Calculated properties

- lutetium tin oxide (Lu5Sn3O) (P63/mcm): r2SCAN+rVV10 bulk modulus B0 90 GPa
- LiGe3N4 (Pbca): r2SCAN+rVV10 bulk modulus B0 130 GPa
- Sc3BeB3S (P3m1): r²SCAN bulk modulus B0 144 GPa
- cesium chromium telluride (Cs6Cr7Te10) (Amm2): r²SCAN bulk modulus B0 16 GPa
- Hf6CCl12 (R-3): r²SCAN bulk modulus B0 30 GPa
- Ti4YLuLa2O10S4 (Amm2): r²SCAN bulk modulus B0 134 GPa
- SiSeS (I212121): r²SCAN bulk modulus B0 27 GPa
- scandium magnesium aluminum boride (ScMg2AlB8) (P6/mmm): r²SCAN bulk modulus B0 174 GPa